We ran r2SCAN+rVV10 on Ba3Pd2Bi3 in Cmcm and found that its ρλ product along the least favorable axis is 53.4 ×10⁻¹⁶ Ω m².
We ran r²SCAN on tetragonal Ba₂Ga₃Al₅ in P4̄m2 and found that its ρλ product along the least favorable axis is 89.5 ×10⁻¹⁶ Ω m².
When tetragonal InGa₂Bi₂ in P4/mbm is calculated with r2SCAN+rVV10, the ρλ product along the least favorable axis is 18.7 ×10⁻¹⁶ Ω m².
When orthorhombic Sc₃Mg in Immm is calculated with r²SCAN, the ρλ product along the least favorable axis is 29.0 ×10⁻¹⁶ Ω m².
When rhombohedral CeEuP₂ in R3̄m is calculated with r2SCAN+rVV10, the ρλ product along the least favorable axis is 118 ×10⁻¹⁶ Ω m² and the spin polarization of the current is 98 %.
When tetragonal ZrRuAl₅ in P4/mmm is calculated with r²SCAN, the ρλ product along the least favorable axis is 16.3 ×10⁻¹⁶ Ω m².
We ran r²SCAN on tetragonal Mg₂Co₂Ga in P4/mbm and found that its ρλ product along the least favorable axis is 660 ×10⁻¹⁶ Ω m².
When tetragonal Fe₄Ni₁₅Ge in P4/mmm is calculated with r²SCAN, the ρλ product along the least favorable axis is 17.7 ×10⁻¹⁶ Ω m² and the spin polarization of the current is 68 %.
We ran r²SCAN on MgPt2Si2 in C2/m and found that its ρλ product along the least favorable axis is 23.0 ×10⁻¹⁶ Ω m².
We ran r²SCAN on tetragonal La₂AlSi₂ in P4/mbm and found that its ρλ product along the least favorable axis is 26.3 ×10⁻¹⁶ Ω m².
We ran r²SCAN on Y3Rh2Zn9 in Immm and found that its ρλ product along the least favorable axis is 25.7 ×10⁻¹⁶ Ω m².
We ran r2SCAN+rVV10 on MgTlP in R-3m and found that its ρλ product along the least favorable axis is 272 ×10⁻¹⁶ Ω m².
When tetragonal IrZn₂Al in I4/mmm is calculated with r²SCAN, the ρλ product along the least favorable axis is 19.8 ×10⁻¹⁶ Ω m².
We ran r²SCAN on tetragonal Ti₃Cu₂Ga in P4/mmm and found that its ρλ product along the least favorable axis is 41.2 ×10⁻¹⁶ Ω m².
We ran r²SCAN on monoclinic MnFe₃P₂ in Pm and found that its ρλ product along the least favorable axis is 26.5 ×10⁻¹⁶ Ω m² and its spin polarization of the current is 55 %.
We ran r²SCAN on monoclinic YMg₉Au₃ in C2/m and found that its ρλ product along the least favorable axis is 15.8 ×10⁻¹⁶ Ω m².
When Sr2Ca8Mg in P4/mmm is calculated with r²SCAN, the ρλ product along the least favorable axis is 24.9 ×10⁻¹⁶ Ω m² and the spin polarization of the current is -7 %.
When monoclinic Y₆Si₂C in P2₁/c is calculated with r²SCAN, the ρλ product along the least favorable axis is 65.0 ×10⁻¹⁶ Ω m² and the spin polarization of the current is 43 %.
We ran r²SCAN on Sr2Zn3AlGe4 in P-4m2 and found that its ρλ product along the least favorable axis is 331 ×10⁻¹⁶ Ω m².
We ran r²SCAN on tetragonal Cr₃Rh₄Ga in I4/mmm and found that its ρλ product along the least favorable axis is 19.8 ×10⁻¹⁶ Ω m².
We ran r²SCAN on Zr3Fe5Co3Al in R3m and found that its ρλ product along the least favorable axis is 19.6 ×10⁻¹⁶ Ω m² and its spin polarization of the current is 59 %.
We ran r²SCAN on tetragonal Ag₂MnGaS₄ in I4̄ and found that its ρλ product along the least favorable axis is 47.9 ×10⁻¹⁶ Ω m² and its spin polarization of the current is 100 %.
When orthorhombic Mg₃Cu₄Ga₄ in Immm is calculated with r²SCAN, the ρλ product along the least favorable axis is 16.8 ×10⁻¹⁶ Ω m².
When triclinic Au₈SnSb₂ in P1̄ is calculated with r²SCAN, the ρλ product along the least favorable axis is 19.2 ×10⁻¹⁶ Ω m².